Relaxed structures from a DFT study of Pb on Al's site in InAl3As4 (P-43m)

They can include metastable forms and reference structures, such as a clean host or a free molecule. Learned potentials proposed many of the starting structures, and made any amorphous part.

A periodic cell (Al17As24In6Pb, charge +1), relaxed in r2SCAN:
48
Lattice="-5.7807 -5.7807 5.7807 -5.7807 5.7807 5.7807 -5.7807 0 -11.5614" pbc="T T T"
As -7.412 1.368 -7.15
Al -8.627 -2.86 -5.816
In -5.739 -0.049 -5.726
Al -8.717 2.92 -5.747
As -9.93 -4.412 -4.41
As -10.072 1.502 -4.263
As -7.287 -1.523 -4.247
Pb -11.561 -2.901 -2.89
Al -5.774 -2.892 -2.866
Al -8.622 0.048 -2.906
Al -2.891 -0.016 -2.889
Al -11.563 2.897 -2.892
As -7.282 -4.278 -1.5
As -4.277 -1.502 -1.499
As -13.056 1.505 -1.521
As -7.267 1.525 -1.493
As -10.054 4.262 -1.505
As -9.935 -1.381 -1.377
Al -8.625 -2.919 0.047
In -5.782 -0.007 0
Al -8.667 2.892 0.006
In -11.586 0.051 0.053
As -10.046 -4.279 1.52
As -13.052 -1.524 1.505
As -7.279 -1.493 1.524
As -10.049 1.528 1.526
As -4.282 1.505 1.501
As -7.288 4.281 1.498
Al -11.55 -2.896 2.89
Al -5.796 -2.895 2.89
Al -14.408 -0.042 2.924
Al -8.673 0.007 2.891
Al -2.937 -0.04 2.857
Al -5.794 2.889 2.864
As -4.278 4.256 4.247
As -7.298 -4.279 4.263
As -10.07 -1.492 4.257
As -4.292 -1.523 4.274
As -7.297 1.528 4.256
Al -8.723 -2.917 5.733
In -5.759 0.048 5.727
In -5.822 5.733 5.728
In -11.562 -0.005 5.783
Al -8.677 2.893 5.775
As -7.41 -1.382 7.158
As -10.076 1.525 7.276
As -7.291 4.265 7.285
Al -8.724 0.045 8.688

A periodic cell (Al17As24In6Pb, charge -1), relaxed in r2SCAN with forces of up to 0.12 eV/Å left:
48
Lattice="-5.7807 -5.7807 5.7807 -5.7807 5.7807 5.7807 -5.7807 0 -11.5614" pbc="T T T"
As -7.289 -1.507 -10.036
As -10.078 -1.558 -7.215
As -7.404 1.36 -7.185
Al -8.576 -2.942 -5.805
In -5.766 -0.039 -5.777
Al -8.705 2.844 -5.792
As -9.744 -4.579 -4.493
As -7.27 -1.524 -4.253
As -10.06 1.475 -4.265
Pb -11.52 -2.854 -3.065
Al -5.77 -2.891 -2.869
Al -8.609 0.029 -2.863
Al -2.866 -0.019 -2.878
Al -11.528 2.883 -2.913
As -13.013 1.493 -1.564
As -7.261 -4.294 -1.501
As -4.269 -1.506 -1.493
As -7.23 1.536 -1.507
As -10.026 4.265 -1.524
As -9.839 -1.373 -1.329
Al -8.591 -2.891 0.049
In -11.553 0 0.007
In -5.792 -0.021 0.006
Al -8.661 2.888 -0.01
As -10.004 -4.32 1.486
As -13.006 -1.609 1.453
As -10.065 1.537 1.507
As -4.281 1.47 1.502
As -7.27 4.277 1.488
As -7.275 -1.476 1.574
Al -11.515 -2.935 2.828
Al -5.784 2.874 2.849
Al -14.325 -0.103 2.874
Al -2.944 -0.058 2.932
Al -8.688 0.037 2.894
Al -5.83 -2.861 2.961
As -10.098 -1.502 4.199
As -4.286 4.232 4.229
As -7.305 -4.286 4.321
As -7.297 1.551 4.258
Al -8.771 -2.874 5.736
In -11.528 -0.004 5.78
In -5.821 0.025 5.762
Al -8.679 2.897 5.807
In -5.769 5.717 5.752
As -7.635 -1.246 7.061
As -10.143 1.589 7.309
Al -8.776 0.082 8.668

A periodic cell (Al17As24In6Pb, atomic moments summing to 0.5 μB), relaxed in r2SCAN:
48
Lattice="-5.7807 -5.7807 5.7807 -5.7807 5.7807 5.7807 -5.7807 0 -11.5614" pbc="T T T"
As -7.291 -1.502 -10.05
As -10.076 -1.551 -7.261
As -7.462 1.326 -7.129
Al -8.609 -2.893 -5.803
Al -8.728 2.889 -5.756
In -5.758 -0.047 -5.736
As -9.885 -4.445 -4.426
As -7.281 -1.527 -4.235
As -10.075 1.503 -4.246
Pb -11.553 -2.88 -2.874
Al -5.775 -2.887 -2.851
Al -2.891 -0.014 -2.89
Al -8.604 0.059 -2.887
Al -11.561 2.902 -2.891
As -7.28 -4.283 -1.496
As -4.276 -1.496 -1.489
As -13.048 1.504 -1.539
As -7.242 1.558 -1.508
As -10.047 4.276 -1.515
As -9.86 -1.332 -1.332
In -11.572 0.049 0.04
In -5.792 0.004 0
Al -8.669 2.9 -0.006
Al -8.6 -2.89 0.053
As -10.03 -4.283 1.499
As -13.039 -1.548 1.48
As -4.279 1.502 1.501
As -10.056 1.55 1.525
As -7.285 4.284 1.492
As -7.264 -1.481 1.555
Al -11.525 -2.887 2.86
Al -5.807 -2.892 2.924
Al -14.385 -0.052 2.891
Al -2.956 -0.054 2.886
Al -8.668 0.038 2.889
Al -5.786 2.895 2.857
As -10.066 -1.48 4.229
As -4.276 4.256 4.238
As -7.311 -4.282 4.28
As -7.285 1.548 4.259
Al -8.734 -2.889 5.735
In -5.767 0.043 5.738
In -5.798 5.739 5.735
In -11.548 -0.003 5.78
Al -8.672 2.901 5.788
As -7.464 -1.347 7.126
As -10.096 1.551 7.285
Al -8.732 0.053 8.663

A periodic cell (Al17As24In6Pb, charge -1), relaxed in r2SCAN:
48
Lattice="-5.7807 -5.7807 5.7807 -5.7807 5.7807 5.7807 -5.7807 0 -11.5614" pbc="T T T"
As -10.097 -1.578 -7.234
As -7.512 1.284 -7.111
Al -8.606 -2.928 -5.791
In -5.785 -0.048 -5.756
Al -8.74 2.851 -5.768
As -9.84 -4.491 -4.446
As -7.278 -1.53 -4.232
As -10.087 1.494 -4.237
Pb -11.561 -2.862 -2.883
Al -2.893 -0.011 -2.891
Al -8.595 0.062 -2.868
Al -11.565 2.895 -2.892
Al -5.781 -2.891 -2.848
As -7.284 -4.293 -1.496
As -4.279 -1.497 -1.489
As -13.041 1.495 -1.543
As -7.22 1.571 -1.515
As -10.045 4.276 -1.522
As -9.78 -1.296 -1.292
In -11.546 0.028 0.017
In -5.801 -0.001 0.002
Al -8.668 2.901 -0.014
Al -8.587 -2.87 0.057
As -13.03 -1.571 1.448
As -10.027 -4.295 1.477
As -1.52 -1.499 1.517
As -4.285 1.487 1.499
As -10.063 1.556 1.52
As -7.283 4.287 1.489
As -7.257 -1.476 1.58
Al -11.518 -2.888 2.827
Al -14.37 -0.071 2.86
Al -2.978 -0.072 2.919
Al -8.674 0.048 2.89
Al -5.786 2.889 2.853
Al -5.827 -2.893 2.952
As -10.083 -1.481 4.202
As -4.283 4.248 4.23
As -7.321 -4.296 4.303
As -7.285 1.553 4.263
Al -8.757 -2.873 5.729
In -11.543 -0.003 5.773
In -5.797 0.023 5.759
Al -8.678 2.899 5.797
In -5.777 5.734 5.751
As -7.554 -1.304 7.078
As -10.124 1.565 7.295
Al -8.747 0.059 8.646

A periodic cell (Al35As48In12Pb, charge +1), relaxed in r2SCAN:
96
Lattice="5.7807 11.5614 5.7807 5.7807 5.7807 -11.5614 -5.7807 11.5614 -5.7807" pbc="T T T"
As 1.507 15.827 -13.062
Al 2.898 14.449 -11.553
In 0.036 17.3 -11.508
Al 2.941 20.203 -11.511
As 4.152 10.188 -10.203
As 1.491 13.083 -10.063
As 4.281 15.837 -10.058
As -1.516 15.821 -10.045
As 1.516 18.847 -10.036
As 4.297 21.631 -10.044
Pb 5.782 8.682 -8.672
Al 0.003 14.453 -8.668
Al 5.783 14.457 -8.67
Al 2.898 17.326 -8.659
Al 0.003 20.23 -8.659
Al 5.781 20.221 -8.672
Al 2.889 23.112 -8.66
Al 5.783 26.004 -8.67
Al 2.842 11.596 -8.649
As 1.503 10.051 -7.281
As -1.491 13.055 -7.31
As 4.265 13.077 -7.296
As 1.504 15.832 -7.282
As 7.283 15.836 -7.282
As 4.269 18.851 -7.292
As 1.503 21.615 -7.279
As 7.265 21.627 -7.298
As 4.269 24.634 -7.293
As 4.154 7.158 -7.165
As 7.409 10.189 -7.143
In -0.012 5.791 -5.778
In 0.008 11.574 -5.776
Al 8.666 14.448 -5.782
Al -2.839 14.467 -5.82
Al 2.889 14.455 -5.773
In 5.771 17.341 -5.786
In 0.006 17.35 -5.787
Al 2.891 20.227 -5.78
Al 8.62 20.199 -5.827
In 5.77 23.128 -5.781
Al 2.886 26.002 -5.778
Al 2.847 8.688 -5.73
In 5.743 11.623 -5.725
As -4.154 12.934 -4.398
As -1.485 10.042 -4.293
As 4.277 10.052 -4.266
As 1.516 13.066 -4.267
As -1.495 15.836 -4.279
As 4.278 15.835 -4.276
As 10.058 15.826 -4.277
As 1.516 18.839 -4.278
As 7.284 18.841 -4.272
As 4.281 21.611 -4.281
As 1.494 7.273 -4.248
As 7.299 13.085 -4.245
Al 2.896 5.773 -2.884
Al 0.003 8.672 -2.885
Al -2.841 11.508 -2.863
Al 2.886 11.553 -2.879
Al 0.009 14.449 -2.89
Al 5.765 14.448 -2.878
Al 2.891 17.33 -2.89
Al 8.622 17.284 -2.912
Al -2.836 17.379 -2.91
Al 0.017 20.23 -2.909
Al 5.778 20.228 -2.89
Al 2.894 23.111 -2.901
As 1.507 4.266 -1.506
As -1.528 7.305 -1.532
As 4.268 7.288 -1.508
As 1.501 10.052 -1.499
As -1.505 13.068 -1.51
As 4.262 13.065 -1.506
As 1.504 15.832 -1.503
As 7.261 15.822 -1.485
As 4.268 18.849 -1.516
As -1.486 18.873 -1.506
As 1.519 21.602 -1.521
In 0.037 5.842 -0.056
Al 2.896 8.674 0.001
In 0.006 11.564 0.005
In 5.778 11.567 -0.002
Al 2.887 14.447 0.003
In 0.01 17.349 -0.005
Al 2.892 20.222 -0.001
As 1.514 7.293 1.514
As 4.284 10.053 1.5
As 1.51 13.065 1.51
As 7.289 13.063 1.51
As 4.278 15.831 1.501
As 1.511 18.848 1.51
Al 2.886 11.542 2.88
Al 5.782 14.447 2.882
Al 2.89 17.329 2.881
As 4.263 13.067 4.255
In 5.744 11.515 5.724

A periodic cell (Al35As48In12Pb, charge -1), relaxed in r2SCAN:
96
Lattice="5.7807 11.5614 5.7807 5.7807 5.7807 -11.5614 -5.7807 11.5614 -5.7807" pbc="T T T"
Al -0.003 14.47 -14.456
As 4.229 13.064 -13.059
As 1.493 15.878 -13.084
In 5.772 11.576 -11.567
Al 2.87 14.467 -11.579
In 5.77 23.138 -11.563
In -0.054 17.322 -11.538
Al 2.928 20.265 -11.545
As 4.145 10.16 -10.159
As 1.498 13.093 -10.083
As 4.272 15.84 -10.074
As 1.496 18.857 -10.088
As 7.286 24.636 -10.054
As -1.524 15.801 -10.031
As 7.287 18.832 -10.048
As 4.303 21.621 -10.03
Al 2.85 11.578 -8.694
Al 0.017 14.448 -8.709
Al 5.776 14.452 -8.679
Al 2.878 17.338 -8.699
Al 5.781 20.22 -8.673
Al 2.886 23.121 -8.674
Al 8.657 23.108 -8.675
Pb 5.781 8.494 -8.585
As -1.454 13.07 -7.363
As 1.491 10.061 -7.286
As 4.26 13.067 -7.306
As 1.506 15.837 -7.31
As 7.278 15.833 -7.282
As 4.261 18.839 -7.309
As 10.047 18.845 -7.285
As 1.496 21.615 -7.294
As 7.258 21.608 -7.31
As 4.267 24.639 -7.298
As 7.481 10.25 -7.157
As 3.886 7.046 -7.02
Al -2.803 14.451 -5.864
In 0.003 5.786 -5.767
In -0.027 11.566 -5.794
In 5.785 11.596 -5.773
Al 2.879 14.445 -5.798
Al 8.68 14.469 -5.766
In 0.011 17.345 -5.8
In 5.767 17.347 -5.782
Al 2.896 20.227 -5.797
Al 8.637 20.241 -5.801
In 5.783 23.132 -5.797
Al 2.762 8.659 -5.689
As -3.989 12.893 -4.52
As -1.454 9.996 -4.286
As 4.261 10.057 -4.296
As 1.495 13.063 -4.285
As 7.283 13.091 -4.251
As 4.265 15.82 -4.288
As -1.496 15.853 -4.291
As 10.055 15.873 -4.269
As 1.527 18.835 -4.295
As 7.279 18.838 -4.273
As 4.286 21.611 -4.298
As 1.44 7.268 -4.181
Al 2.881 5.759 -2.884
Al 5.77 8.67 -2.91
Al -2.823 11.511 -2.939
Al 2.862 11.531 -2.9
Al 5.722 14.404 -2.88
Al -0.004 14.457 -2.903
Al 2.891 17.321 -2.895
Al 8.548 17.251 -2.854
Al -2.821 17.403 -2.883
Al 0.047 20.24 -2.918
Al 5.782 20.229 -2.892
Al 2.91 23.111 -2.902
Al -0.037 8.637 -2.838
As 1.499 4.272 -1.5
As 4.269 7.29 -1.519
As 1.487 10.045 -1.499
As 4.219 13.036 -1.506
As -1.518 13.076 -1.526
As 7.189 15.749 -1.484
As 1.494 15.837 -1.5
As 4.275 18.834 -1.518
As -1.458 18.919 -1.512
As 1.535 21.592 -1.539
Al 2.889 8.671 -0.001
In -0.009 11.576 -0.014
In 5.772 11.565 -0.008
Al 2.873 14.444 0.009
Al 8.655 14.436 0.005
Al 2.901 20.217 -0.007
In 0.033 23.105 -0.04
As 1.513 7.291 1.505
As 4.285 10.049 1.498
As 7.28 13.053 1.513
As 4.267 15.83 1.503
Al 2.897 11.543 2.895
Al 5.775 14.446 2.894

A periodic cell (Al35As48In12Pb, atomic moments summing to 0.5 μB), relaxed in r2SCAN:
96
Lattice="5.7807 11.5614 5.7807 5.7807 5.7807 -11.5614 -5.7807 11.5614 -5.7807" pbc="T T T"
Al 0.001 14.448 -14.448
As 4.248 13.081 -13.08
As 1.5 15.841 -13.062
As 4.268 18.847 -13.072
In -0.002 11.565 -11.562
Al 2.886 14.451 -11.558
In 5.78 17.344 -11.559
In 5.779 23.13 -11.561
In -0.001 17.313 -11.519
Al 2.941 20.228 -11.511
As 4.094 10.213 -10.216
As 1.483 13.097 -10.063
As 4.28 15.831 -10.06
As 7.289 24.628 -10.051
As 7.294 13.066 -10.042
As -1.522 15.818 -10.032
As 1.512 18.847 -10.047
As 7.289 18.836 -10.044
As 4.303 21.625 -10.027
Pb 5.783 8.66 -8.66
Al 2.83 11.594 -8.668
Al 5.778 14.445 -8.666
Al 0.002 14.458 -8.677
Al 2.892 17.326 -8.669
Al -0.002 20.227 -8.667
Al 5.78 20.22 -8.669
Al 2.888 23.116 -8.659
Al 8.667 23.11 -8.674
As 1.503 10.045 -7.277
As -1.473 13.058 -7.326
As 4.26 13.062 -7.292
As 1.504 15.831 -7.285
As 7.281 15.829 -7.279
As 4.267 18.843 -7.294
As 10.044 18.846 -7.289
As 1.5 21.612 -7.281
As 7.255 21.617 -7.309
As 4.268 24.635 -7.286
As 4.065 7.119 -7.121
As 7.47 10.227 -7.118
In -0.009 5.789 -5.768
In 0 11.564 -5.78
Al -2.827 14.442 -5.827
Al 2.885 14.445 -5.777
Al 8.671 14.453 -5.77
In 0.003 17.339 -5.783
In 5.771 17.337 -5.78
Al 2.894 20.224 -5.783
Al 8.615 20.221 -5.819
Al 2.825 8.658 -5.717
In 5.768 11.606 -5.737
As -4.079 12.901 -4.438
As -1.466 10.019 -4.288
As 4.272 10.049 -4.277
As 1.51 13.059 -4.266
As -1.499 15.832 -4.275
As 4.272 15.826 -4.276
As 10.057 15.84 -4.269
As 1.517 18.835 -4.283
As 7.283 18.835 -4.269
As 4.285 21.608 -4.284
As 1.477 7.266 -4.217
As 7.29 13.091 -4.237
Al 2.887 5.763 -2.873
Al -0.008 8.656 -2.869
Al -2.832 11.498 -2.89
Al 2.878 11.537 -2.881
Al 0.005 14.445 -2.886
Al 5.75 14.435 -2.87
Al 2.888 17.325 -2.89
Al 8.6 17.272 -2.881
Al -2.824 17.387 -2.884
Al 0.034 20.238 -2.908
Al 5.781 20.223 -2.887
Al 2.904 23.111 -2.897
As 1.501 4.26 -1.491
As 4.269 7.284 -1.506
As 1.495 10.043 -1.491
As 4.247 13.051 -1.503
As 1.5 15.833 -1.496
As 7.233 15.796 -1.477
As 4.268 18.84 -1.513
As -1.469 18.897 -1.505
As 1.528 21.6 -1.526
In 0.009 5.821 -0.03
Al 2.893 8.666 0.006
In 5.777 11.565 -0.001
Al 2.881 14.442 0.009
Al 8.662 14.44 0.011
Al 2.895 20.22 0.001
In -0.005 23.086 -0.04
As 4.284 10.05 1.503
As 7.285 13.056 1.517
As 4.272 15.828 1.506
Al 2.892 11.541 2.893
Al 5.778 14.444 2.894

A periodic cell (Al35As48In12Pb, charge -1), relaxed in r2SCAN:
96
Lattice="5.7807 11.5614 5.7807 5.7807 5.7807 -11.5614 -5.7807 11.5614 -5.7807" pbc="T T T"
Al 0.003 14.457 -14.449
As 4.244 13.075 -13.075
As 1.501 15.858 -13.073
In 0.011 11.567 -11.573
Al 2.88 14.458 -11.571
In 5.774 23.132 -11.561
In -0.033 17.327 -11.543
Al 2.945 20.253 -11.526
As 4.067 10.222 -10.217
As 1.481 13.11 -10.072
As 4.282 15.831 -10.067
As 1.509 18.85 -10.073
As -1.525 15.822 -10.034
As 7.294 18.829 -10.046
As 4.31 21.619 -10.018
Al -2.861 11.55 -8.679
Al 2.829 11.593 -8.689
Al 5.783 14.442 -8.673
Al 0.005 14.469 -8.697
Al 2.887 17.331 -8.689
Al 0 20.222 -8.68
Al 5.783 20.215 -8.672
Al 2.891 23.12 -8.663
Pb 5.793 8.616 -8.641
As 1.499 10.048 -7.284
As -1.452 13.068 -7.349
As 4.266 13.059 -7.3
As 1.512 15.834 -7.297
As 7.285 15.825 -7.279
As 4.268 18.833 -7.302
As 10.048 18.843 -7.28
As 1.502 21.611 -7.288
As 7.256 21.606 -7.323
As 4.27 24.638 -7.287
As 3.982 7.084 -7.086
As 7.525 10.267 -7.11
In -0.001 5.781 -5.765
In -0.012 11.557 -5.792
In 5.793 11.597 -5.757
Al -2.809 14.428 -5.839
Al 2.886 14.436 -5.789
Al 8.684 14.457 -5.766
In 0.011 17.336 -5.79
In 5.772 17.335 -5.78
Al 2.902 20.223 -5.793
Al 8.62 20.237 -5.812
Al 2.803 8.641 -5.715
As -4.012 12.878 -4.48
As -1.451 9.998 -4.287
As 4.276 10.042 -4.294
As 1.504 13.053 -4.278
As -1.492 15.838 -4.281
As 4.268 15.816 -4.282
As 10.06 15.853 -4.267
As 1.53 18.832 -4.29
As 7.282 18.831 -4.272
As 4.293 21.608 -4.296
As 1.462 7.264 -4.201
As 7.289 13.094 -4.238
Al 2.878 5.757 -2.873
Al -0.014 8.643 -2.857
Al -2.818 11.497 -2.919
Al 2.876 11.523 -2.9
Al 0.004 14.443 -2.894
Al 5.738 14.416 -2.87
Al 2.892 17.318 -2.891
Al 8.58 17.26 -2.86
Al -2.805 17.398 -2.873
Al 0.057 20.247 -2.915
Al 5.784 20.221 -2.891
As 1.5 4.258 -1.485
As 4.273 7.28 -1.512
As 1.501 10.039 -1.493
As 4.232 13.035 -1.507
As -1.507 13.065 -1.514
As 1.498 15.83 -1.496
As 7.213 15.767 -1.48
As 4.275 18.829 -1.516
As -1.444 18.92 -1.513
As 1.541 21.602 -1.532
In -0.009 5.805 -0.014
Al 2.896 8.66 0.006
In 0.003 11.565 -0.006
In 5.779 11.563 -0.004
Al 2.882 14.438 0.01
Al 8.66 14.438 0.014
Al 2.904 20.217 -0.005
In 0.026 23.098 -0.031
As 1.519 7.279 1.514
As 4.289 10.049 1.501
As 7.286 13.049 1.519
As 4.272 15.824 1.509
As 1.509 18.852 1.506
Al 2.901 11.54 2.898
Al 5.78 14.44 2.9
Al 2.884 17.33 2.885

A periodic cell (Al17As24In6Pb, charge -1), relaxed in r2SCAN with forces of up to 0.16 eV/Å left:
48
Lattice="-5.7807 -5.7807 5.7807 -5.7807 5.7807 5.7807 -5.7807 0 -11.5614" pbc="T T T"
As -7.526 1.181 -7.092
In -5.737 -0.097 -5.765
In -11.483 -5.732 -5.713
Al -8.712 -2.97 -5.692
Al -8.765 2.809 -5.736
As -7.258 -1.546 -4.252
As -10.121 1.461 -4.201
As -10.164 -4.17 -4.126
Al -2.894 -0.009 -2.919
Al -8.556 0.054 -2.893
Al -5.774 -2.887 -2.846
Al -11.619 2.873 -2.849
Pb -12.191 -2.266 -2.244
As -7.258 -4.32 -1.514
As -4.262 -1.494 -1.501
As -13.086 1.468 -1.472
As -7.196 1.57 -1.525
As -10.031 4.249 -1.546
As -9.713 -1.34 -1.342
Al -8.555 -2.911 0.039
In -11.459 0.042 0.041
In -5.769 0.01 -0.004
Al -8.634 2.906 -0.033
As -13.091 -1.5 1.439
As -10.045 -4.278 1.464
As -7.234 -1.492 1.541
As -4.267 1.502 1.505
As -10.01 1.58 1.537
As -7.263 4.298 1.469
Al -11.556 -2.842 2.804
Al -14.488 0.033 2.827
Al -5.82 -2.92 2.922
Al -2.965 -0.124 2.868
Al -8.632 0.034 2.872
Al -5.773 2.92 2.864
As -10.058 -1.493 4.168
As -7.25 1.537 4.244
As -7.296 -4.34 4.274
As -4.295 -1.616 4.29
Al -8.743 -2.929 5.669
In -11.514 -0.02 5.742
In -5.734 0.002 5.713
Al -8.649 2.891 5.763
As -7.507 -1.342 6.979
As -10.102 1.557 7.255
As -7.271 4.26 7.261
Al -8.725 0.042 8.602
As -10.049 -1.501 10.048

A periodic cell (Al17As24In6Pb, charge +1), relaxed in HSE06 with forces of up to 0.11 eV/Å left:
48
Lattice="-5.7807 -5.7807 5.7807 -5.7807 5.7807 5.7807 -5.7807 0 -11.5614" pbc="T T T"
As -7.393 1.385 -7.166
Al -8.632 -2.864 -5.812
In -5.745 -0.051 -5.735
Al -8.713 2.916 -5.748
As -9.949 -4.397 -4.394
As -10.071 1.502 -4.264
As -7.29 -1.521 -4.249
Pb -11.564 -2.898 -2.894
Al -5.776 -2.892 -2.866
Al -8.628 0.045 -2.903
Al -2.892 -0.01 -2.89
Al -11.564 2.894 -2.891
As -7.284 -4.277 -1.496
As -4.274 -1.503 -1.5
As -13.056 1.502 -1.515
As -7.268 1.524 -1.495
As -10.055 4.266 -1.509
As -9.951 -1.398 -1.392
Al -8.629 -2.914 0.047
In -11.582 0.045 0.048
In -5.78 -0.008 -0.006
Al -8.669 2.893 0.004
As -10.054 -4.282 1.512
As -13.053 -1.521 1.502
As -7.276 -1.491 1.522
As -10.053 1.527 1.522
As -4.282 1.502 1.498
As -7.289 4.281 1.5
Al -11.551 -2.894 2.889
Al -5.796 -2.894 2.892
Al -14.409 -0.037 2.92
Al -8.674 0.009 2.891
Al -2.935 -0.035 2.862
Al -5.792 2.888 2.866
As -4.274 4.258 4.249
As -7.293 -4.281 4.27
As -10.067 -1.494 4.26
As -4.291 -1.522 4.278
As -7.295 1.527 4.26
Al -8.716 -2.915 5.738
In -5.76 0.046 5.729
In -5.817 5.732 5.732
In -11.564 -0.008 5.783
Al -8.677 2.893 5.78
As -7.393 -1.393 7.171
As -10.079 1.522 7.277
As -7.289 4.27 7.289
Al -8.718 0.044 8.685

A periodic cell (Al17As24In6Pb, net moment 1 μB), relaxed in HSE06:
48
Lattice="-5.7807 -5.7807 5.7807 -5.7807 5.7807 5.7807 -5.7807 0 -11.5614" pbc="T T T"
As -7.289 -1.499 -10.05
As -10.08 -1.545 -7.26
As -7.455 1.333 -7.131
Al -8.616 -2.893 -5.802
Al -8.723 2.887 -5.754
In -5.763 -0.047 -5.74
As -9.889 -4.443 -4.424
As -7.282 -1.524 -4.238
As -10.078 1.501 -4.249
Pb -11.56 -2.886 -2.885
Al -5.775 -2.887 -2.855
Al -2.889 -0.008 -2.89
Al -8.607 0.06 -2.884
Al -11.562 2.898 -2.891
As -7.282 -4.28 -1.496
As -4.273 -1.495 -1.493
As -13.043 1.503 -1.529
As -7.239 1.552 -1.502
As -10.05 4.277 -1.513
As -9.865 -1.34 -1.342
In -11.562 0.044 0.037
In -5.785 0.001 0
Al -8.667 2.902 -0.005
Al -8.606 -2.886 0.053
As -10.037 -4.285 1.496
As -13.037 -1.54 1.478
As -10.054 1.546 1.524
As -4.278 1.501 1.498
As -7.282 4.287 1.493
As -7.262 -1.48 1.55
Al -11.531 -2.887 2.86
Al -5.807 -2.89 2.921
Al -14.388 -0.049 2.89
Al -8.669 0.033 2.892
Al -2.952 -0.049 2.89
Al -5.785 2.893 2.859
As -10.071 -1.484 4.233
As -4.274 4.255 4.24
As -7.303 -4.285 4.285
As -7.286 1.546 4.261
Al -8.728 -2.887 5.735
In -5.774 0.04 5.742
In -5.792 5.737 5.739
In -11.552 -0.001 5.777
Al -8.673 2.901 5.79
As -7.463 -1.345 7.128
As -10.097 1.547 7.286
Al -8.728 0.055 8.665

A periodic cell (Al17As24In6Pb, charge -1), relaxed in HSE06:
48
Lattice="-5.7807 -5.7807 5.7807 -5.7807 5.7807 5.7807 -5.7807 0 -11.5614" pbc="T T T"
As -7.291 -1.509 -10.038
As -10.076 -1.565 -7.222
As -7.404 1.359 -7.184
Al -8.579 -2.94 -5.801
In -5.765 -0.041 -5.77
Al -8.706 2.842 -5.789
As -9.769 -4.557 -4.481
As -10.06 1.478 -4.258
As -7.265 -1.53 -4.246
Pb -11.525 -2.857 -3.057
Al -5.77 -2.894 -2.86
Al -8.607 0.027 -2.864
Al -2.865 -0.022 -2.877
Al -11.532 2.886 -2.911
As -13.016 1.497 -1.563
As -7.266 -4.296 -1.499
As -4.271 -1.503 -1.487
As -7.231 1.542 -1.516
As -10.028 4.266 -1.521
As -9.848 -1.375 -1.338
Al -8.593 -2.887 0.046
In -11.557 0.004 0.009
In -5.798 -0.016 0.007
Al -8.664 2.883 -0.011
As -9.998 -4.32 1.486
As -13.012 -1.606 1.458
As -10.07 1.537 1.51
As -4.277 1.47 1.504
As -7.274 4.28 1.478
As -7.277 -1.48 1.577
Al -11.513 -2.933 2.823
Al -5.785 2.88 2.84
Al -14.336 -0.095 2.871
Al -2.943 -0.059 2.932
Al -8.685 0.042 2.894
Al -5.83 -2.867 2.957
As -10.092 -1.506 4.195
As -4.284 4.226 4.227
As -7.308 -4.284 4.317
As -7.286 1.553 4.253
Al -8.766 -2.874 5.738
In -5.773 5.715 5.747
In -11.521 -0.003 5.778
In -5.807 0.026 5.757
Al -8.673 2.893 5.801
As -7.614 -1.255 7.066
As -10.133 1.588 7.311
Al -8.768 0.075 8.667

A periodic cell (Al17As24In6Pb, charge +1), relaxed in DD-RSH-CAM:
48
Lattice="-5.7807 -5.7807 5.7807 -5.7807 5.7807 5.7807 -5.7807 0 -11.5614" pbc="T T T"
As -7.397 1.381 -7.163
Al -8.631 -2.864 -5.813
In -5.744 -0.052 -5.734
Al -8.714 2.916 -5.748
As -9.945 -4.4 -4.398
As -10.071 1.502 -4.262
As -7.291 -1.522 -4.248
Pb -11.563 -2.898 -2.893
Al -5.776 -2.892 -2.866
Al -8.627 0.045 -2.903
Al -2.892 -0.01 -2.89
Al -11.564 2.894 -2.891
As -7.285 -4.277 -1.496
As -4.273 -1.504 -1.501
As -13.056 1.502 -1.516
As -7.268 1.525 -1.495
As -10.054 4.265 -1.51
As -9.947 -1.395 -1.389
Al -8.628 -2.914 0.047
In -11.584 0.046 0.049
In -5.78 -0.008 -0.007
Al -8.669 2.894 0.004
As -10.052 -4.281 1.512
As -13.053 -1.522 1.503
As -7.276 -1.491 1.523
As -10.052 1.528 1.523
As -4.282 1.503 1.498
As -7.29 4.281 1.501
Al -11.551 -2.894 2.889
Al -5.796 -2.894 2.892
Al -14.408 -0.038 2.92
Al -8.674 0.009 2.891
Al -2.936 -0.036 2.862
Al -5.792 2.888 2.866
As -4.274 4.256 4.248
As -7.294 -4.28 4.27
As -10.066 -1.495 4.259
As -4.291 -1.524 4.277
As -7.296 1.528 4.259
Al -8.717 -2.915 5.738
In -5.759 0.047 5.728
In -5.818 5.731 5.731
In -11.564 -0.008 5.782
Al -8.677 2.893 5.78
As -7.397 -1.39 7.168
As -10.079 1.523 7.277
As -7.29 4.27 7.29
Al -8.719 0.045 8.685

A periodic cell (Al17As24In6Pb, net moment 1 μB), relaxed in DD-RSH-CAM:
48
Lattice="-5.7807 -5.7807 5.7807 -5.7807 5.7807 5.7807 -5.7807 0 -11.5614" pbc="T T T"
As -7.291 -1.502 -10.05
As -10.076 -1.551 -7.261
As -7.462 1.326 -7.129
Al -8.609 -2.893 -5.803
Al -8.728 2.889 -5.756
In -5.758 -0.047 -5.736
As -9.885 -4.445 -4.426
As -7.281 -1.527 -4.235
As -10.075 1.503 -4.246
Pb -11.553 -2.88 -2.874
Al -5.775 -2.887 -2.851
Al -2.891 -0.014 -2.89
Al -8.604 0.059 -2.887
Al -11.561 2.902 -2.891
As -7.28 -4.283 -1.496
As -4.276 -1.496 -1.489
As -13.048 1.504 -1.539
As -7.242 1.558 -1.508
As -10.047 4.276 -1.515
As -9.86 -1.332 -1.332
In -11.572 0.049 0.04
In -5.792 0.004 0
Al -8.669 2.9 -0.006
Al -8.6 -2.89 0.053
As -10.03 -4.283 1.499
As -13.039 -1.548 1.48
As -4.279 1.502 1.501
As -10.056 1.55 1.525
As -7.285 4.284 1.492
As -7.264 -1.481 1.555
Al -11.525 -2.887 2.86
Al -5.807 -2.892 2.924
Al -14.385 -0.052 2.891
Al -2.956 -0.054 2.886
Al -8.668 0.038 2.889
Al -5.786 2.895 2.857
As -10.066 -1.48 4.229
As -4.276 4.256 4.238
As -7.311 -4.282 4.28
As -7.285 1.548 4.259
Al -8.734 -2.889 5.735
In -5.767 0.043 5.738
In -5.798 5.739 5.735
In -11.548 -0.003 5.78
Al -8.672 2.901 5.788
As -7.464 -1.347 7.126
As -10.096 1.551 7.285
Al -8.732 0.053 8.663
